First-principles data

| compound | method | shortest bond from adsorbate N to surface Cu [Å] | shortest bond from adsorbate O to surface Cu [Å] | C-C bond length within the adsorbate [Å] | longest C-N bond length within the adsorbate [Å] | C-O bond length within the adsorbate [Å] |
|---|---|---|---|---|---|---|
| Cu(111) with adsorbed CH3C(N)NCHO | rev-vdW-DF2 | 1.95 | 2.12 | 1.50 | 1.40 | 1.26 |